Simulation summary

Task: estimate the r2SCAN result for Si-site In in cubic trinickel silicide (Pm-3m).
Answer: Bader charge of In 0.58 e, magnetic moment of In 0.02 μB, relaxation volume 8.8 Å³ and shortest In-Ni distance 2.55 Å

Task: estimate the r2SCAN result for Pt-site In in cubic platinum dialuminide (Fm-3m).
Answer: Bader charge of In -2.14 e, magnetic moment of In 0 μB, relaxation volume 11.7 Å³ and shortest In-Al distance 2.74 Å

Q: What does r2SCAN on r2SCAN+rVV10 geometries give for an In atom (bonded to Si of the surface) of reacted InCl3 (split into In (on Si) and 3 × Cl (on Ti)) on pristine C54 TiSi2(001) (adsorbed at an areal density of 0.64/nm²) (remark: the thin slab distorts; the surface is metastable, as it has a lower form; other products may be lower)?
A: The Bader charge of In (ground state) is 0.67 e, the Bader charge of In (with the core hole, counting its charge) is 0.89 e and the adsorbate's gain of Bader electrons with the core hole (which overstates the charge transfer) is 0.79.

Task: estimate the r2SCAN on r2SCAN+rVV10 geometries result for a surface In atom (bonded to 5 O, and to Cl of the adsorbate; 1.7 Å below the adsorbate-free surface's top heavy atom; one of 2 alike) beside reacted SiMe3Cl (split into C3H9Si (on O) and Cl (on In)) on hydroxylated bixbyite In2O3(111) substrate with 3.4 × 10¹⁴ bridging OH groups/cm² (adsorbed at an areal density of 0.56/nm²) (remark: other products may be lower).
Answer: Bader charge of In (ground state) 1.89 e, Bader charge of In (with the core hole, counting its charge) 2.30 e and range of the initial-state In 3d5/2 shifts over the like atoms (highest less lowest) 0.13 eV

Task: estimate the r2SCAN result for In in an interstitial position in trigonal ditantalum nitride (P-31m).
Answer: Bader charge of In -0.80 e, magnetic moment of In 0 μB, relaxation volume 25.9 Å³ and shortest In-Ta distance 2.48 Å

Task: estimate the r2SCAN result for In at an Ru site in a-Ru37Ta37N26 (sample mean, one value per site) (remark: a learned potential made the glass).
Answer: Bader charge of In 0.16 e, Bader volume of In 16.5 Å³, magnetic moment of In 0 μB and distance from In to its nearest atom 2.67 Å

Q: What does r2SCAN+rVV10 give for one In atom on free-standing pristine monolayer 1H-MoS2, at 6% biaxial tension (where it lands)?
A: The Bader charge of In is 0.73 e, the shortest In-S distance is 2.89 Å and the shortest In-Mo distance is 3.60 Å.

Task: estimate the r2SCAN result for an extra In atom in amorphous Zr2Al2O7 (charge +2, mean over cells' lowest sites) (remark: a learned potential made the glass).
Answer: Bader charge of In 1.47 e and net spin moment 1 μB